{"formula": "PtMoS3Se", "sg": "Pm", "case": "2D sheet, number of layers: 3", "xc": "r2SCAN+rVV10", "maximum local spin moment [μB]": 0.001}
{"formula": "InGa2Sb3", "sg": "Cm", "case": "(010) surface, 20.2 Å film", "xc": "DFT (PBEsol)", "electron affinity [eV]": 3.98}